DFT results

Calculations on Hf substituting for Ba in Ba2CuO3 (space group Immm) (1 in 10) with HSE yield a substitution energy of -3.30 eV.

Calculations on lutetium-site strontium in Ir3LuB2 (space group P6/mmm) (1 out of 6) with AM05 (remark: doubtful: it includes the strain energy of another functional's geometry) yield a substitution energy of 1.52 eV.

Calculations on copper-site cobalt in Al3Cu2La (space group P6/mmm) (1 out of 18) with r2SCAN-L (remark: doubtful: it includes the strain energy of another functional's geometry) yield a substitution energy of 0.01 eV.

With vdW-DF2, we obtain for germanium-site zinc (4-fold site) in Ge3N4 (space group I4_1/amd) (1 out of 12) a substitution energy of 1.89 eV.

With SevenNet-l3i5 (machine-learned potential), we obtain for Sb substituting for N in Ga4NPAs2 (space group Pmm2) (1 in 4) a substitution energy of -0.20 eV.

With GGA-PBEsol, we obtain for indium-site lead (site 1 of 3) in GaIn2Ag3Se6 (space group C2) (1 out of 4) a substitution energy of 1.04 eV.

With optPBE-vdW, we obtain for F substituting for O in alpha-PbO2 (space group Pbcn) (1 in 16) (remark: doubtful: it includes the strain energy of another functional's geometry) a substitution energy of -2.18 eV.

Calculations on manganese-site molybdenum in MnHf2B2 (space group P4/mbm) (1 out of 6) with PET-OMat-S (machine-learned potential) yield a substitution energy of 0.43 eV.